Simulation summary

## beta-GaS, ε_[0001] = -2.25%, uniaxial
rev-vdW-DF2 results
strain-induced change in total energy: 1.574 meV/atom
σ (uniaxial, tension positive): -0.817 GPa

## K5H4F [R-3m], +1.2% shear strain between [0001] and [11-20]
r2SCAN results
strain-induced change in total energy: 0.135 meV/atom
stress in shear: 0.167 GPa

## trigonal MgAs₂O₆ [P3̄1m], uniaxial [112̄0] strain of -2.4%, laterally clamped
PBEsol results
remark: doubtful: two programs disagree under PBEsol
strain-induced change in total energy: 6.617 meV/atom

## orthorhombic Zn₅S₂Se₃ [Imm2], ε_[010] = -1.2%, uniaxial
PBEsol results
strain-induced change in total energy: 0.823 meV/atom
σ (uniaxial, tension positive): -1.047 GPa